First-principles data

MoO3 [P6_3/m, No. 176], H_i defect; r2SCAN with HSE06 band edges; (+/0) CTL above the VBM: 3.30 eV; donor ionization energy (+/0): 1.02 eV